Crystal  Space group  Case  Functional  Remark  Result
NbAlPb2O6  Fm-3m, #225  fixed Ba2AlNbO6 cell  PBEsol  -  elastic constant C44 100.3 GPa; Poisson's ratio (Hill average) 0.273; longitudinal speed of sound in a polycrystal 5.582 km/s; transverse speed of sound in a polycrystal 3.122 km/s; elastic Debye temperature 446.0 K
Ta5V4  I4/mmm, #139  -  PET-OMat-S (machine-learned potential)  -  elastic constant C44 25.53 GPa; Poisson's ratio (Hill average) 0.420; longitudinal speed of sound in a polycrystal 4.143 km/s; transverse speed of sound in a polycrystal 1.539 km/s; elastic Debye temperature 205.4 K
Ta2HfBaO8  P-3m1, #164  -  CHGNet 0.3.0 (machine-learned potential)  -  elastic constant C44 6.72 GPa; Poisson's ratio (Hill average) 0.410; longitudinal speed of sound in a polycrystal 3.176 km/s; transverse speed of sound in a polycrystal 1.240 km/s; elastic Debye temperature 157.8 K
LiRu5Hf4  P4/mmm, #123  fixed Hf4Ru5Zn cell  PBEsol  -  elastic constant C44 51.85 GPa; Poisson's ratio (Hill average) 0.310; longitudinal speed of sound in a polycrystal 4.646 km/s; transverse speed of sound in a polycrystal 2.438 km/s; elastic Debye temperature 323.1 K
SnAg2MgS4  I-42m, #121  -  PET-OMAD-S (machine-learned potential)  -  elastic constant C44 24.92 GPa; Poisson's ratio (Hill average) 0.360; longitudinal speed of sound in a polycrystal 4.293 km/s; transverse speed of sound in a polycrystal 2.008 km/s; elastic Debye temperature 235.9 K
NiHfGe  P4/nmm, #129  -  MACE-MPA-0 (machine-learned potential)  -  elastic constant C44 72.03 GPa; Poisson's ratio (Hill average) 0.299; longitudinal speed of sound in a polycrystal 4.704 km/s; transverse speed of sound in a polycrystal 2.517 km/s; elastic Debye temperature 333.6 K
TaCsF3  P63/mmc, #194  -  PET-MAD-S 1.6 (machine-learned potential)  -  elastic constant C44 16.69 GPa; Poisson's ratio (Hill average) 0.337
Ga3InPSb3  P3m1, #156  -  SevenNet-0 (machine-learned potential)  -  elastic constant C44 14.73 GPa; Poisson's ratio (Hill average) 0.329; Vickers hardness (empirical estimate) 2.325 GPa; longitudinal speed of sound in a polycrystal 3.436 km/s; transverse speed of sound in a polycrystal 1.733 km/s; elastic Debye temperature 187.9 K
In2BeSiN4  I-42m, #121  -  PET-OMat-S (machine-learned potential)  -  elastic constant C44 113.0 GPa; Poisson's ratio (Hill average) 0.262; longitudinal speed of sound in a polycrystal 6.936 km/s; transverse speed of sound in a polycrystal 3.940 km/s; elastic Debye temperature 570.5 K
SnBi2HfO6  R3  -  r2SCAN  -  elastic constant C44 9.17 GPa
AgAu5P  P4/mmm  on the lattice of MgAu5P  PET-OMat-S (machine-learned potential)  -  elastic constant C44 14.81 GPa; Poisson's ratio (Hill average) 0.434; longitudinal speed of sound in a polycrystal 3.000 km/s; transverse speed of sound in a polycrystal 1.026 km/s; elastic Debye temperature 132.0 K
Mo4W3  I4/mmm, #139  -  EAM (force field)  -  elastic constant C44 129.8 GPa; Poisson's ratio (Hill average) 0.300; longitudinal speed of sound in a polycrystal 5.827 km/s; transverse speed of sound in a polycrystal 3.114 km/s; elastic Debye temperature 412.6 K
Al6NAs5  R3  -  GFN1-xTB (tight binding)  -  elastic constant C44 21.92 GPa; Poisson's ratio (Hill average) 0.277; Vickers hardness (empirical estimate) 4.218 GPa; longitudinal speed of sound in a polycrystal 4.807 km/s; transverse speed of sound in a polycrystal 2.670 km/s; elastic Debye temperature 329.2 K
InAlCuAgTe4  I-4, #82  -  MACE-MPA-0 (machine-learned potential)  -  elastic constant C44 21.30 GPa; Poisson's ratio (Hill average) 0.337; longitudinal speed of sound in a polycrystal 3.391 km/s; transverse speed of sound in a polycrystal 1.683 km/s; elastic Debye temperature 178.2 K
Ni2CuMg5O8  P4/mmm, #123  -  PBEsol  doubtful  elastic constant C44 103.7 GPa; Poisson's ratio (Hill average) 0.254; longitudinal speed of sound in a polycrystal 7.955 km/s; transverse speed of sound in a polycrystal 4.571 km/s; elastic Debye temperature 722.6 K
SnZnK2Se4  I-42m, #121  fixed Tl2ZnSnSe4 cell  SevenNet-0 (machine-learned potential)  -  elastic constant C44 4.55 GPa; Poisson's ratio (Hill average) 0.321; longitudinal speed of sound in a polycrystal 2.581 km/s; transverse speed of sound in a polycrystal 1.326 km/s; elastic Debye temperature 144.4 K